With r2SCAN+rVV10, we obtain for monoclinic C₉H₆N₂O₃ in P2₁/c a calculated least direct gap of 2.08 eV.